compound	space group	system	functional	remark	result
InGaWO$_{6}$	P-42$_{1}$m	-	HSE06 hybrid DFT	-	theoretical direct gap E$_{g}$,dir 3.035 eV
MgLi$_{2}$SiSe$_{2}$S$_{2}$	C2	-	r2SCAN meta-GGA	-	E$_{f}$ -1.23 eV per atom
Ag$_{2}$CuInS$_{4}$	I-4	(100) surface, 8.4 Å thick	r2SCAN+D3(BJ)-ATM	-	density of states within about 0.2 eV of the Fermi energy 0.424 states/eV per atom
In$_{3}$AlSbAs$_{3}$	Amm2	-	LAK	doubtful: it includes the strain energy of another functional's geometry	ΔH$_{mix}$ relative to In$_{3}$AlSb$_{4}$ (Amm2) and In$_{3}$AlAs$_{4}$ (Amm2) 7.283 meV per atom
SrNbIr	P4/nmm	(100) surface, 6.8 Å thick	HSE06 hybrid DFT	-	density of states within about 0.2 eV of the Fermi energy 0.898 states/eV per atom
Ba7GaBi2O2	I4/mmm	(001) surface, 14.4 Å film	DFT (PBEsol)	-	surface energy 0.31 J/m^2
TaV3Ir2Co4	Amm2	-	DFT (PBEsol)	-	density of states within about 0.4 eV of the Fermi energy 0.954 states/eV per atom; ΔH$_{mix}$ relative to Ta$_{2}$IrCo$_{2}$ (P4/mbm) and V$_{2}$IrCo$_{2}$ (P4/mbm) 21.95 meV per atom
CaNi4Si6	I-42m	-	r2SCAN meta-GGA	-	length of lattice vector a 6.059 Å; c-axis lattice parameter 8.406 Å